First-principles data

When a substitutional Nb impurity at the Zr site (Nb$_\text{Zr}$) (site 3 of 3) in Zr$_{3}$SSe$_{3}$Te$_{2}$ in No. 156 (sublattice concentration 1/12) is calculated with rMS-RPBEl (remark: doubtful: it includes the strain energy of another functional's geometry), the substitution energy is 2.55 eV.
When a substitutional Sb impurity at the Nb site (Sb$_\text{Nb}$) (site 3 of 3) in HfNb$_{3}$CN$_{2}$ in No. 5 (sublattice concentration 1/15) is calculated with r2SCAN, the substitution energy is 4.77 eV.
We ran HSE06 on a substitutional B impurity at the O site (B$_\text{O}$) in La$_{2}$Y$_{2}$Ge$_{2}$O in No. 139 (sublattice concentration 1/5) and found that its substitution energy is 6.01 eV.
When a substitutional Ca impurity at the Rb site (Ca$_\text{Rb}$) in RbBaBr$_{3}$ in No. 59 (sublattice concentration 1/6) is calculated with PET-OMat-S (machine-learned potential), the substitution energy is 0.28 eV.
When a substitutional Mn impurity at the Al site (Mn$_\text{Al}$) in Pd$_{2}$Al in No. 62 (sublattice concentration 1/8) is calculated with SevenNet-0 (machine-learned potential), the substitution energy is 1.88 eV.
When Ga substituting for Au (4-fold site) in Ba2PdAu3Zn4 in P-4m2 (1 in 12) is calculated with r2SCAN, the substitution energy is 0.58 eV.
We ran PET-OMAD-S (machine-learned potential) on a substitutional Nb impurity at the Ti site (Nb$_\text{Ti}$) (next to 8 Ru) in Ti$_{4}$MoRu$_{3}$ in No. 123 (sublattice concentration 1/16) and found that its substitution energy is 0.83 eV.
When a substitutional Zn impurity at the Ni site (Zn$_\text{Ni}$) in Mg$_{2}$Ni$_{3}$As in No. 166 (sublattice concentration 1/12) is calculated with r2SCAN, the substitution energy is 0.48 eV.
We ran rVV10 on a substitutional P impurity at the S site (P$_\text{S}$) (site 7 of 7) in W$_{4}$S$_{7}$Te in No. 6 (sublattice concentration 1/28) and found that its substitution energy is 1.75 eV.
We ran TM on a substitutional Ti impurity at the Ta site (Ti$_\text{Ta}$) in AlB2-type TaB$_{2}$ in No. 191 (sublattice concentration 1/8) and found that its substitution energy is -1.47 eV.
When a substitutional Zr impurity at the Ta site (Zr$_\text{Ta}$) in TaAu$_{5}$ in No. 38 (sublattice concentration 1/6) is calculated with PET-OMat-S (machine-learned potential), the substitution energy is -1.42 eV.
We ran MACE-MPA-0 (machine-learned potential) on Sb substituting for Si in ScCu2Si in Cmcm (1 in 8) and found that its substitution energy is 0.69 eV.
When a substitutional Zn impurity at the Sn site (Zn$_\text{Sn}$) (site 1 of 2) in Mn$_{2}$FeSn$_{3}$ in No. 65 (sublattice concentration 1/18) is calculated with PBEsol, the substitution energy is 1.06 eV.
When a substitutional Hg impurity at the Zn site (Hg$_\text{Zn}$) in MgCdZn$_{2}$O$_{4}$ in No. 25 (sublattice concentration 1/8) is calculated with PET-OMAD-S (machine-learned potential), the substitution energy is 2.51 eV.
When a substitutional Sr impurity at the Ba site (Sr$_\text{Ba}$) in BaMgLa$_{2}$O$_{5}$ in No. 71 (sublattice concentration 1/5) is calculated with PBEsol (remark: doubtful: it relaxed to a cell whose proportions differ from the given one's by over 8%), the substitution energy is 0.27 eV.
When a substitutional Ag impurity at the Al site (Ag$_\text{Al}$) (11-fold site) in Cu$_{2}$Al$_{3}$ in No. 164 (sublattice concentration 1/18) is calculated with PBEsol (remark: doubtful), the substitution energy is -0.27 eV.
When a substitutional P impurity at the Se site (P$_\text{Se}$) in La$_{4}$PtSeS$_{2}$ in No. 10 (sublattice concentration 1/4) is calculated with mBEEF (remark: doubtful: it includes the strain energy of another functional's geometry), the substitution energy is 0.70 eV.
When Hf substituting for Cd in CdAs2 in I4122 (1 in 8) is calculated with r2SCAN, the substitution energy is 0.94 eV.
We ran PBEsol on a substitutional Si impurity at the Sb site (Si$_\text{Sb}$) (site 2 of 2) in La$_{4}$Sb$_{3}$Bi in No. 139 (sublattice concentration 1/12) and found that its substitution energy is 1.98 eV.
When a substitutional Sb impurity at the As site (Sb$_\text{As}$) in BaCuAs in No. 109 (sublattice concentration 1/10) is calculated with PET-OMAD-S (machine-learned potential), the substitution energy is 0.30 eV.
When a substitutional S impurity at the Sb site (S$_\text{Sb}$) (site 4 of 4) in HgGa$_{4}$Sb$_{4}$Se in No. 8 (sublattice concentration 1/12) is calculated with LDA (remark: doubtful: it includes the strain energy of another functional's geometry), the substitution energy is 0.08 eV.
We ran OFR2 on a substitutional Sc impurity at the Sn site (Sc$_\text{Sn}$) in L12 Pt$_{3}$Sn (sublattice concentration 1/8) (remark: doubtful: it includes the strain energy of another functional's geometry) and found that its substitution energy is -2.85 eV.
We ran optB88-vdW on Mo substituting for W (next to 5 S and 1 Te) in W3S4Te2 in Cm (1 in 9) (remark: doubtful: it includes the strain energy of another functional's geometry) and found that its substitution energy is -0.27 eV.
We ran LDA on a substitutional Ag impurity at the Ca site (Ag$_\text{Ca}$) in CaZnO$_{2}$ in No. 62 (sublattice concentration 1/8) (remark: doubtful: it includes the strain energy of another functional's geometry) and found that its substitution energy is 7.16 eV.
When a substitutional Se impurity at the O site (Se$_\text{O}$) (site 2 of 5) in K$_{2}$N$_{2}$O$_{5}$ in No. 1 (sublattice concentration 1/20) is calculated with r²SCAN+D4, the substitution energy is 2.35 eV.
When V substituting for Ta (site 1 of 4) in Ta5Mo3 in I4mm (1 in 20) is calculated with PBEsol, the substitution energy is 0.28 eV.
We ran PBEsol on a substitutional Zn impurity at the Cu site (Zn$_\text{Cu}$) in K$_{4}$Cu$_{2}$SbBi in No. 38 (sublattice concentration 1/8) (remark: doubtful) and found that its substitution energy is 0.13 eV.
We ran PBEsol on a substitutional Ru impurity at the Ti site (Ru$_\text{Ti}$) in rhombohedral BaTiO$_{3}$ (sublattice concentration 1/9) and found that its substitution energy is 6.75 eV.
When Ag substituting for Cu in SrCu2O2 in I41/amd (1 in 12) is calculated with r²SCAN+SOC (remark: doubtful: it includes the strain energy of another functional's geometry), the substitution energy is 0.59 eV.
We ran r2SCAN on a substitutional Zr impurity at the Nb site (Zr$_\text{Nb}$) (site 1 of 5) in Nb$_{14}$MoRh in No. 123 (sublattice concentration 1/28) and found that its substitution energy is 0.45 eV.
We ran r²SCAN+SOC on Al substituting for Cd in CdZnO2 in Cmmm (1 in 8) and found that its substitution energy is -4.37 eV.
When Co substituting for Pt in pyrite-type PtP2 in Pa-3 (1 in 8) is calculated with r2SCAN, the substitution energy is 1.41 eV.